CaLaRu2Sn2 (space group P4mm, tetragonal) (ε_biax = +3% in the (001) plane) was studied in PBEsol, where its mean density of states in a window of roughly ±0.2 eV centred on EF equals 0.628 states/eV per atom, its strain energy equals 23.23 meV atom⁻¹ and its average in-plane stress (tensile positive) equals 5.093 GPa.
NbPtCu4 (space group F-43m, cubic) (+1.6% biaxial strain in (110), no Poisson relaxation) was studied in PBEsol, where its mean density of states in a window of roughly ±0.2 eV centred on EF equals 0.611 states/eV per atom, its strain energy equals 9.410 meV atom⁻¹ and its average in-plane stress (tensile positive) equals 7.099 GPa.
ordered Ba0.75Ca0.25 (space group Cmmm, orthorhombic) was studied in r²SCAN+SOC, where its mean density of states in a window of roughly ±0.2 eV centred on EF equals 1.246 states/eV per atom.
Within r²SCAN, MoGeO2 (space group R-3m) (-3% uniaxial strain along [11-20]) is found to have a mean density of states in a window of roughly ±0.2 eV centred on EF of 0.329 states/eV per atom, an average Fermi velocity of 6.358 10⁵ m/s and a uniaxial stress (tension positive) of -7.101 GPa.
Within optB88-vdW, MgZr2Rh (space group P4mm, tetragonal) is found to have a mean density of states in a window of roughly ±0.2 eV centred on EF of 0.517 states/eV per atom and an average Fermi velocity of 3.943 10⁵ m/s.
MnSeF (space group P3m1, trigonal) (+2.25% shear, axes [11-20] and [1-100]) was studied in rVV10, where its mean density of states in a window of roughly ±0.2 eV centred on EF equals 0.378 states/eV per atom, its average Fermi velocity equals 2.810 10⁵ m/s, its spin polarisation near the Fermi level equals 99.70 %, its largest local spin magnetic moment μ_spin equals 3.763 μB, its strain energy equals 0.347 meV atom⁻¹ and its shearing stress equals 0.297 GPa.
TiV2Au (space group F-43m) (on the lattice of TiV2Ir) was studied in WC, where its mean density of states in a window of roughly ±0.2 eV centred on EF equals 1.199 states/eV per atom and its average Fermi velocity equals 2.308 10⁵ m/s.
LaRu2GeP (space group I4mm, tetragonal) was studied in r²SCAN+D3(BJ)-ATM, where its mean density of states in a window of roughly ±0.2 eV centred on EF equals 0.419 states/eV per atom.